With r2SCAN, we obtain for CaZnSi2O6 (space group C2/c) a hole effective mass along b of 5.5 mₑ, a m_h at 9° to [100] of 7.4 mₑ and a m_h* (9° from c*) of 9.5 mₑ.
Calculations on Bi2ZnMnO6 (space group P4mm) with r²SCAN+U yield an effective hole mass parallel to the ab plane of 0.76 mₑ and a hole effective mass along the c axis of 41 mₑ.